Computed values

With DFT (LDA), we obtain for TaWO4 (space group Cmmm) a D(E) averaged from about 0.2 eV below to about 0.2 eV above E_F of 0.440 states/eV per atom.